phenakite-type Li2BeF4(11-20) slab, a half-occupied layer of F termination above 2 F and Li2Be, from the bulk band edges | HSE06 | ionization energy 10.95 eV
TlCuHfS3(010) slab (space group Cmcm), Tl termination above 2 S, from the bulk band edges | HSE06 | ionization energy 4.66 eV
CuZn3InS5 (space group P1), (02-1) surface, ending in CuZn3InS4 over S, from the bulk band edges | r²SCAN | ionization energy 5.51 eV
alpha-KHoW2O8(22-1) slab, O termination above KWO, from the bulk band edges | r²SCAN (remark: 4f levels left out) | ionization energy 7.19 eV